First-principles data

(101)-oriented α-cristobalite SiO2 with a single-silanol surface concentration of 4.9 × 10¹⁴ cm⁻², C atom (in C8H21N2Sn; bonded to 3 H and N; one of 4 alike) of the adsorbed product of the step O-H* + Sn(tBu)(NMe2)3 → O-Sn(tBu)(NMe2)2* + HNMe2, 0.61 nm⁻² coverage; HSE06 ΔSCF on r2SCAN+rVV10 geometries (remark: not checked against measurements; the product may have lower forms); core-level C 1s binding-energy shift (relative to C bonded to 3 H and N in gaseous Sn(tBu)(NMe2)3): 0.55 eV
fluorinated monoclinic HfO2(-111), with 18.3 F per nm², C atom (bonded to 2 C and 2 Co) of intact adsorbed dicobalt hexacarbonyl tert-butylacetylene, coverage 0.76 per nm²; r2SCAN ΔSCF on r2SCAN+rVV10 geometries (remark: not checked against measurements; the surface is metastable, as it has a lower form; a bond of the surface opens; less sure, as electrons probably drifted into a level that the hole pulls down); core-level C 1s binding-energy shift (relative to C bonded to 2 C and 2 Co in gaseous CCTBA): 0.14 eV; final-state (screening) part of the C 1s shift (relative to C bonded to 2 C and 2 Co in gaseous CCTBA): -0.74 eV